Calculated properties

Compound; Space group; Case; Functional; Remark; Result
orthorhombic VHf₂WO₈; C222, orthorhombic; -; PBEsol; -; "density of electronic states g(E) within roughly 0.4 eV on either side of the Fermi level 0.454 states/eV per atom; spin polarisation near the Fermi level 76.09 %; maximum site-projected spin moment 1.990 μ_B"
hexagonal close-packed Ti; -; -; PBEsol; -; density of electronic states g(E) within roughly 0.4 eV on either side of the Fermi level 1.310 states/eV per atom
β-Nb₂N; -; -; PBEsol; -; density of electronic states g(E) within roughly 0.4 eV on either side of the Fermi level 0.417 states/eV per atom
1T-TaSe₂; -; under -3% of biaxial strain in the (0001) plane; LDA (VWN); -; density of electronic states g(E) within roughly 0.4 eV on either side of the Fermi level 0.445 states/eV per atom
trigonal RuTiHfN₃; P3m1, trigonal; neutral Vac(Ti), 24-atom cell; PBEsol; doubtful: the average over energy may be far from the value at the Fermi level itself, and can even change the other way; density of electronic states g(E) within roughly 0.4 eV on either side of the Fermi level 0.155 states/eV per atom
tetragonal ordered Sn₀.₅Si₀.₅; I4̄m2, tetragonal; -; LDA; -; "density of electronic states g(E) within roughly 0.4 eV on either side of the Fermi level 0.404 states/eV per atom; ΔE_mix vs. I41/amd Sn and I41/amd Si 198.5 meV atom⁻¹"
tetragonal CuLaSrO₄; I4mm, tetragonal; -; PBEsol; -; density of electronic states g(E) within roughly 0.4 eV on either side of the Fermi level 0.250 states/eV per atom
orthorhombic NbTiGe₄; F222, orthorhombic; neutral Oᵢ, 36-atom cell; PBEsol; -; density of electronic states g(E) within roughly 0.4 eV on either side of the Fermi level 0.373 states/eV per atom
monoclinic Ge₂Si₃C₃Sn₂; Cm, monoclinic; neutral Vac(Si) (site 3 of 3), 30-atom cell; PBE; -; density of electronic states g(E) within roughly 0.4 eV on either side of the Fermi level 0.147 states/eV per atom
hexagonal ordered Ta₀.₅Nb₀.₅N; P6̄m2, hexagonal; neutral Vac(N) (next to 6 Ta), 32-atom cell; PBEsol; -; density of electronic states g(E) within roughly 0.4 eV on either side of the Fermi level 0.204 states/eV per atom
B2 FeCo; -; -; PBE; doubtful; "density of electronic states g(E) within roughly 0.4 eV on either side of the Fermi level 0.789 states/eV per atom; spin polarisation near the Fermi level -59.58 %"
face-centered cubic Pt; -; neutral Vac(Pt), 27-atom cell; rev-vdW-DF2; -; density of electronic states g(E) within roughly 0.4 eV on either side of the Fermi level 1.383 states/eV per atom
trigonal ordered SnSSe₀.₅Te₀.₅; P3m1, trigonal; neutral Vac(Te), 24-atom cell; PBE+D3(BJ); -; density of electronic states g(E) within roughly 0.4 eV on either side of the Fermi level 0.295 states/eV per atom
hexagonal Mo₃SnW₄S₁₆; P6̄m2, hexagonal; -; LDA; -; density of electronic states g(E) within roughly 0.4 eV on either side of the Fermi level 0.242 states/eV per atom
CaGa2Sb2; R-3m; neutral Ga vacancy, 35-atom cell; LAK; -; density of electronic states g(E) within roughly 0.4 eV on either side of the Fermi level 0.191 states/eV per atom
Ti3W3C5; Cm; -; r2SCAN+SOC; -; density of electronic states g(E) within roughly 0.4 eV on either side of the Fermi level 0.344 states/eV per atom